{"compound": "Bi2Fe2O7", "space_group": "Fd-3m", "method": "r2SCAN+U", "Fe magnetic moment [μ_B]": 3.61}